Simulation summary

crystal  case  theory  shortest nonbonded distance from adsorbate H to surface Ru [Å]  largest change in Hf-C bond length on adsorption [Å]  largest change in Hf-O bond length on adsorption [Å]
Hf(MeCp)2Me(OMe) adsorbed on Ru(0001), with a full layer of H in fcc hollows  coverage 0.63 per nm², intact  r²SCAN+rVV10  2.76  0.011  0.010